{"compound": "Cu2Sb-type MnAlGe", "system": "Ni at the Al position, 1 out of 8", "method": "DFT-LDA", "mean density of states in a window of roughly ±0.4 eV centred on EF [states/eV per atom]": 0.557, "spin polarisation near the Fermi level [%]": -13.71, "net spin magnetization integrated over the cell [μ_B]": 15.09, "largest on-site spin moment [μ_B]": 1.959}
{"compound": "Ta6C3N", "space_group": "R3", "system": "B at the C position (site 3 of 3), 1 out of 12", "method": "r2SCAN meta-GGA", "mean density of states in a window of roughly ±0.4 eV centred on EF [states/eV per atom]": 0.376}
{"compound": "Sr3Zn11", "space_group": "C2/m", "method": "TM", "mean density of states in a window of roughly ±0.4 eV centred on EF [states/eV per atom]": 0.421}
{"compound": "Sr2Cu4GaSn3", "space_group": "P-4m2", "system": "neutral Ga-on-Sn antisite defect (4-fold site), calculated in a cell of 30 atoms", "method": "HISS", "mean density of states in a window of roughly ±0.4 eV centred on EF [states/eV per atom]": 0.349}
{"compound": "NaCl-type InP", "system": "Ni at the In position, 1 out of 16", "method": "DFT (PBEsol)", "mean density of states in a window of roughly ±0.4 eV centred on EF [states/eV per atom]": 0.465}
{"compound": "Sc8P3S4", "space_group": "C2/m", "system": "As at the P position (site 2 of 2), 1 out of 6", "method": "DFT (PBEsol)", "mean density of states in a window of roughly ±0.4 eV centred on EF [states/eV per atom]": 0.402}
{"compound": "ZrSn3S7Te", "space_group": "P3m1", "method": "DFT-LDA", "mean density of states in a window of roughly ±0.4 eV centred on EF [states/eV per atom]": 0.188}
{"compound": "Cu5Al", "space_group": "P3m1", "system": "Zn at the Al position (site 1 of 2), with 16.7% zinc", "method": "DFT (PBEsol)", "mean density of states in a window of roughly ±0.4 eV centred on EF [states/eV per atom]": 0.308}
{"compound": "Ce2U2B3C5", "space_group": "Pmm2", "method": "DFT (PBEsol)", "mean density of states in a window of roughly ±0.4 eV centred on EF [states/eV per atom]": 0.820}
{"compound": "Sc3P2", "space_group": "Pnma", "method": "MS-B86bl", "mean density of states in a window of roughly ±0.4 eV centred on EF [states/eV per atom]": 0.677}
{"compound": "WPt6Zn", "space_group": "P4/mmm", "method": "HSE06 hybrid DFT", "mean density of states in a window of roughly ±0.4 eV centred on EF [states/eV per atom]": 0.374}
{"compound": "Au3Ag7Sn", "space_group": "P3m1", "system": "neutral native Sn interstitial, calculated in a cell of 33 atoms", "method": "r2SCAN meta-GGA", "mean density of states in a window of roughly ±0.4 eV centred on EF [states/eV per atom]": 0.278}
{"compound": "Sc3Hf2ZrIr6", "space_group": "Cmmm", "method": "DFT (PBEsol)", "mean density of states in a window of roughly ±0.4 eV centred on EF [states/eV per atom]": 0.561, "GH [GPa]": 77.47, "isotropic Young's modulus in the Voigt–Reuss–Hill (VRH) scheme [GPa]": 204.5, "highest zone-center phonon frequency of the computed cell [cm⁻¹]": 286.6, "enthalpy of mixing ΔH_mix from the P4/mmm end members ScHfIr2 and ScZrIr2 [meV per atom]": 1.307, "ν (Hill average)": 0.320}
{"compound": "MgHfFe4", "space_group": "F-43m", "system": "Os substituting for Fe, 1 in 16", "method": "DFT-LDA", "mean density of states in a window of roughly ±0.4 eV centred on EF [states/eV per atom]": 0.856, "spin polarisation near the Fermi level [%]": 0.12, "net spin magnetization integrated over the cell [μ_B]": 20.95, "largest on-site spin moment [μ_B]": 1.579}
{"compound": "TiPd3", "space_group": "I4/mmm", "system": "neutral Pd vacancy (site 2 of 2), calculated in a cell of 32 atoms", "method": "rMS-RPBEl", "mean density of states in a window of roughly ±0.4 eV centred on EF [states/eV per atom]": 0.618}
{"compound": "Ca5Ag2Al", "space_group": "Fmmm", "system": "Ge at the Al position, 1 out of 4", "method": "r2SCAN meta-GGA", "mean density of states in a window of roughly ±0.4 eV centred on EF [states/eV per atom]": 0.630}
{"compound": "Pd3Ni3Ge2Si", "space_group": "P31m", "system": "neutral N interstitial, 27-atom cell", "method": "optPBE-vdW", "mean density of states in a window of roughly ±0.4 eV centred on EF [states/eV per atom]": 0.336}
{"compound": "Ta3W3SiGe2", "space_group": "P-6", "method": "DFT (PBEsol)", "mean density of states in a window of roughly ±0.4 eV centred on EF [states/eV per atom]": 0.392, "enthalpy of mixing ΔH_mix from the P-62m end members TaWSi and TaWGe [meV per atom]": 19.30}
{"compound": "Cu3AsS3Se", "space_group": "Cm", "method": "r2SCAN+D3(BJ)-ATM", "mean density of states in a window of roughly ±0.4 eV centred on EF [states/eV per atom]": 0.212}
{"compound": "Sn2GeTe4", "space_group": "C2/m", "method": "r2SCAN meta-GGA", "mean density of states in a window of roughly ±0.4 eV centred on EF [states/eV per atom]": 0.377, "GH [GPa]": 16.38, "isotropic Young's modulus in the Voigt–Reuss–Hill (VRH) scheme [GPa]": 42.87, "ν (Hill average)": 0.309, "isotropic aggregate VP [km/s]": 3.098, "vt (polycrystal) [km/s]": 1.629}
{"compound": "AuCu4Si", "space_group": "C2/m", "system": "neutral Si-on-Au antisite, 24-atom cell", "method": "r2SCAN+SOC", "mean density of states in a window of roughly ±0.4 eV centred on EF [states/eV per atom]": 0.300}
{"compound": "Mg4IrRh3", "space_group": "R-3m", "method": "r2SCAN meta-GGA", "mean density of states in a window of roughly ±0.4 eV centred on EF [states/eV per atom]": 0.678}
{"compound": "Y2CSe", "space_group": "R-3m", "method": "vdW-DF3-opt1", "mean density of states in a window of roughly ±0.4 eV centred on EF [states/eV per atom]": 0.129}
{"compound": "TaHg3", "space_group": "Pm-3m", "system": "Pb at the Hg position, with 16.7% lead", "method": "r2SCAN meta-GGA", "mean density of states in a window of roughly ±0.4 eV centred on EF [states/eV per atom]": 0.454}
{"compound": "MnCo2Sn", "space_group": "P4/mmm", "system": "neutral Co-on-Sn antisite defect, calculated in a cell of 32 atoms", "method": "r2SCAN meta-GGA", "mean density of states in a window of roughly ±0.4 eV centred on EF [states/eV per atom]": 0.735, "spin polarisation near the Fermi level [%]": -19.91, "net spin magnetization integrated over the cell [μ_B]": 46.06, "largest on-site spin moment [μ_B]": 3.544}
{"compound": "Pd5AuCu2", "space_group": "I4/mmm", "system": "Ag substituting for Cu, 1 in 8", "method": "r2SCAN meta-GGA", "mean density of states in a window of roughly ±0.4 eV centred on EF [states/eV per atom]": 0.817}
{"compound": "Fe2Zr3Si4", "space_group": "C2/m", "method": "r2SCAN+rVV10", "mean density of states in a window of roughly ±0.4 eV centred on EF [states/eV per atom]": 0.505}
{"compound": "PtAl4Si", "space_group": "P4/mmm", "system": "Cu substituting for Si, 1 in 4", "method": "WC", "mean density of states in a window of roughly ±0.4 eV centred on EF [states/eV per atom]": 0.268}
{"compound": "HfZrS3Te", "space_group": "P-3m1", "system": "Cl at the S position (site 3 of 3), 1 out of 18", "method": "rVV10", "mean density of states in a window of roughly ±0.4 eV centred on EF [states/eV per atom]": 0.318}
{"compound": "Hf3Ti2N5", "space_group": "I4/mmm", "system": "Ta at the Hf position (site 2 of 2), 1 out of 15", "method": "HSE06 hybrid DFT", "mean density of states in a window of roughly ±0.4 eV centred on EF [states/eV per atom]": 0.321}
{"compound": "Sr3HfV2O9", "space_group": "P-3m1", "system": "Fe at the vanadium position, 1 out of 4", "method": "BEEF-vdW", "remark": "doubtful: the run may have ended in a false, metastable or unconverged electronic or spin state", "mean density of states in a window of roughly ±0.4 eV centred on EF [states/eV per atom]": 0.304, "spin polarisation near the Fermi level [%]": 26.56, "net spin magnetization integrated over the cell [μ_B]": 1.552, "largest on-site spin moment [μ_B]": 0.794}
{"compound": "Nb2RuPd5", "space_group": "Pbam", "system": "neutral Ru-on-Nb antisite defect, calculated in a cell of 32 atoms", "method": "r2SCAN-L", "mean density of states in a window of roughly ±0.4 eV centred on EF [states/eV per atom]": 0.684}